Q: What does DD-RSH-CAM give for a Gd-on-Sn substitution in rutile SnO₂ (remark: a lower state may be missing; the carriers may be the host's own; a charge may not be stable; the host's gap may be too wide; this method missed its lab check; 4f levels left out)?
A: The (+/0) donor level above the valence band is 0.90 eV and the donor ionization energy (+/0) is 3.24 eV.

Q: What does r2SCAN give for the recoil ejection of SiCl from the surface of initially bare Si(100), with buckled dimers (p(2×2)), then modified (added Cl: 5.1 per nm²) (kick along the outward normal to the group SiCl as a whole, which has 3 Si-Si bonds to the surface and whose Si lies 1.94 Å below the highest atom, 1.18 nm² cell at 0 K) (remark: Bader's method divides the host's own bonds unreliably)?
A: The Bader partial charge on the recoil silicon atom before it is kicked is 0.70 e and the average QTAIM charge of the Si atoms directly bonded to it before the impulse is 0.23 e.

Task: estimate the scalar-relativistic ωB97M-V result for the N–Y pair (neutral atoms, isolated) (lowest electronic state found, relative to the separate atoms) (remark: not checked against measurements).
Answer: interaction energy at a separation of 1 Å 37.72 eV, interaction energy at a separation of 1.1 Å 20.11 eV, interaction energy at a separation of 1.2 Å 9.706 eV, interaction energy at a separation of 1.3 Å 3.499 eV, interaction energy at a separation of 1.4 Å -0.208 eV and interaction energy at a separation of 1.5 Å -2.349 eV

Task: estimate the RPBE//r2SCAN+rVV10 result for the reaction Al(acnac)* + 2 F* → Al vacancy + AlF2(acnac)(g) (acnac = 4-iminopent-2-en-2-olate) at a top Al atom (originally bonded to 5 F) on fivefold-coordinated site on the α-AlF₃ (01-12) surface (1.92 nm² cell) (remark: not checked against measurements).
Answer: energy change on desorption of the etch product 2.27 eV

Q: What does DD-PBE0 on HSE06 geometries give for O on C's site next to a vacancy of Si in 4H-SiC (space group P63mc) (4H polytype, charge 0, spin 1, on the hexagonal site of C and the quasi-cubic site of Si, about Cs symmetry, nucleus: Si with 4 C at 1.82 to 1.92 Å, 3.67 Å from the atom with the most spin) (remark: the isotropic part lacks core polarization)?
A: The ²⁹Si Fermi contact term is 9.78 MHz and the A_dip(²⁹Si) (A∥ = A_iso + 2A_dip) is 0.05 MHz.

Q: What does r2SCAN ΔSCF on r2SCAN+rVV10 geometries give for a surface Ru atom (bonded to H and 9 Ru, and to P of the adsorbate; 0.1 Å above the adsorbate-free surface's top heavy atom; one of 3 alike) beside reacted PH3 (split into P (on Ru) and 3 × H (on Ru)) on clean Ru(0001) surface (coverage 0.99 per nm²) (remark: its lab check passed, but had no case like this; other products may be lower)?
A: The ruthenium 3d5/2 electron binding energy below the Fermi level after calibration against a single experimental peak is 279.75 eV, the Ru 3d5/2 relative binding energy (substrate line set to zero) is -0.24 eV, the Ru 3d5/2 CLS in the initial-state approximation, relative to the substrate peak is -0.23 eV and the final-state term of ΔEB(Ru 3d5/2) relative to the substrate peak is -0.01 eV.

Task: estimate the ωB97X-D3(BJ) result for the transition state of the gas-phase reaction HCl + SiH3OSiOSiH3 → SiHCl(OSiH3)2 (singlet path; second reactant: a molecular model of a twofold Si, which is a silylene; surface modeled: silica).
Answer: interatomic distance R(H-Cl) of the cleaving bond 1.61 Å, Mayer bond order of the breaking H–Cl bond 0.39, d(H–Si) of the forming bond 1.63 Å, Mayer bond order of the incipient H···Si bond 0.57, d(Si–Cl) of the forming bond 2.66 Å and Mayer bond order of the incipient Si···Cl bond 0.51

Task: estimate the r2SCAN result for an O atom (bonded to 1 In and 2 Ga; 3.84 Å from the defect) at an O vacancy holding two H (charge +2; as one H on metal and a hydroxyl; the missing O was bonded to 1 In, 1 Ga and 1 Zn; nearest metals In at 2.0 Å, Ga at 2.0 Å, Zn at 2.5 Å, Zn at 2.9 Å and Ga at 2.9 Å) in a-InGaZnO₄ (cooling rate 3 K/ps) (remark: not checked against measurements; a learned potential made the glass; without the cell's charged background, about 0.2 eV higher per unit of positive charge; with the core hole its sign may differ).
Answer: initial-state O 1s binding energy relative to the average for oxygen in the defect-free film 0.39 eV and O 1s binding energy shift without final-state effects, relative to the same atom in the absence of the defect 0.13 eV

Q: What does DD-PBE0 give for the fluorine-on-oxygen substitutional defect in amorphous indium-gallium-zinc oxide (In:Ga:Zn molar ratio of 1:1:4) (at an O site originally bonded to Ga at 1.86 Å, Zn at 2.06 Å, In at 2.09 Å, Fermi level at the conduction band minimum, against ½F2 and ½O2) (remark: a learned potential made the glass; not checked against measurements; one site in one model; may include the glass's own relaxation)?
A: The formation energy in charge state +1 is -0.73 eV.

Task: estimate the binary-encounter-Bethe (BEB) theory on Hartree-Fock orbitals with an ωB97M-V threshold result for gaseous SnF4 (name: tin tetrafluoride) (remark: not checked against measurements).
Answer: total electron impact ionisation cross-section at 20 eV 0.566 Å², total electron impact ionisation cross-section at 30 eV 2.63 Å², total electron impact ionisation cross-section at 50 eV 4.95 Å², total electron impact ionisation cross-section at 70 eV 5.99 Å², total electron impact ionisation cross-section at 100 eV 6.52 Å² and total electron impact ionisation cross-section at 200 eV 6.07 Å²

Q: What does r2SCAN+rVV10 give for BF₃ adsorption on chlorinated monoclinic HfO₂(-111) bearing 2.3 μ1-Cl and 6.9 μ2-Cl per nm² (coverage 0.76 per nm², intact)?
A: The minimum nonbonded B(ads)···Cl(surf) distance is 2.87 Å and the maximum adsorption-induced B–F bond length change is 0.011 Å.

Task: estimate the transition-state theory on PBE0-D3(BJ) result for the gas-phase reaction AlEtCl2 → AlHCl2 + C2H4 (remark: not checked against measurements).
Answer: log10 of the high-pressure-limit rate constant in s⁻¹ at 200 °C -4.3, log10 of the high-pressure-limit rate constant in s⁻¹ at 300 °C -1.3 and log10 of the high-pressure-limit rate constant in s⁻¹ at 400 °C 0.8